With DFT (r2SCAN), we obtain for intermetallic Ta₂WAl₃ (R-3m, rhombohedral) a crystallographic density Dx of 10.85 g cm⁻³, an avg. NN distance rNN of 2.700 Å, an a-axis length of 5.093 Å, a c-axis length of 12.81 Å and a ⟨dNN⟩ (Ta site, 16-fold coordination) of 3.047 Å. Calculations on tetragonal HfSrO₃ (I4/mcm, tetragonal) with PET-OMat-S (machine-learned potential) yield an atomic volume of 13.9 Å³ per atom. With DFT (PBEsol), we obtain for intermetallic NdNi₄Ag (F-43m, cubic) a net magnetic moment μ of 0.27 μ_B/atom. Calculations on ordered SnS₀.₅Se₁.₅ (C2, monoclinic) with PET-OMat-S (machine-learned potential) yield an incompressibility of 9 GPa. Calculations on orthorhombic NiSi (Pnma, orthorhombic) (uniaxially strained by +0.75% along [010]) with SOGGA yield a mean density of states in a window of roughly ±0.2 eV centred on EF of 0.247 states/eV per atom, an energy difference ΔE with respect to the unstrained lattice of 0.224 meV/atom and a tension-positive uniaxial stress of 0.888 GPa. With DFT (PBEsol), we obtain for rubidium copper vanadium sulfide (RbCu₂VS₄) (Ama2, orthorhombic) ([100]–[010] shear strain: +4.5%) (remark: without LO-TO splitting) a highest-frequency Γ mode without LO–TO splitting of 484 cm-1. With DFT (PBEsol), we obtain for intermetallic MgPdAu₆ (I4/mmm, tetragonal) a single-crystal elastic constant C33 of 182.5 GPa, a single-crystal elastic constant C44 of 34.57 GPa, a νH of 0.406, a polycrystalline longitudinal elastic wave velocity vl of 3.494 km/s, an aggregate shear-wave velocity VS of 1.393 km/s and an elastic Debye temperature θD of 184.2 K. With DFT (PBEsol), we obtain for zirconium vanadium chromium germanide (Zr₂VCrGe₂) (Immm, orthorhombic) a net magnetic moment μ of 0.03 μ_B/atom. With DFT (PBEsol), we obtain for RhPtAs (F-43m) a directionally averaged resistivity–mean free path product of 13.42 10⁻¹⁶ Ω m². Calculations on In4AlN5 (I-4m2) with PET-OMAD-S (machine-learned potential) yield an incompressibility of 143 GPa. Calculations on intermetallic Mn₃MoCo₄ (I4/mmm, tetragonal) with DFT (PBEsol) (remark: doubtful) yield a mean density of states in a window of roughly ±0.4 eV centred on EF of 0.924 states/eV per atom, a spin polarization P close to the Fermi level of -8.06 %, a polycrystalline shear modulus in the Voigt-Reuss-Hill approximation of 144.4 GPa, a Young's modulus (Voigt–Reuss–Hill average) of 360.6 GPa, an ω_max(Γ) of the simulation cell of 300.3 cm-1 and a largest local spin magnetic moment μ_spin of 2.283 μ_B. With PET-MAD-S 1.6 (machine-learned potential), we obtain for VP2 (C2/m) an atomic volume of 13.6 Å³ per atom. With SevenNet-l3i5 (machine-learned potential), we obtain for Zn₂KBO₃Cl₂ (R32, rhombohedral) (under biaxial strain of +1.5% in the (0001) plane) an energy difference ΔE with respect to the unstrained lattice of 2.908 meV/atom and an average in-plane stress (tensile positive) of 1.448 GPa. Calculations on cobalt silver indium selenide (CoAgInSe₃) (Cm, monoclinic) with DFT (r2SCAN) (remark: not the ground state) yield an E_form of -0.44 eV atom⁻¹. Calculations on AuRb₂CsC₄N₄ (Cc, monoclinic) with hybrid DFT (HSE06) yield an atomic volume of 24.3 Å³ per atom. With SevenNet-l3i5+D3(BJ) (machine-learned potential), we obtain for ordered CdGeP₁.₅As₀.₅ (C2, monoclinic) a polycrystalline shear modulus in the Voigt-Reuss-Hill approximation of 22.65 GPa, a Young's modulus (Voigt–Reuss–Hill average) of 61.02 GPa, a νH of 0.347, a polycrystalline longitudinal elastic wave velocity vl of 4.468 km/s, an aggregate shear-wave velocity VS of 2.161 km/s and an elastic Debye temperature θD of 254.2 K.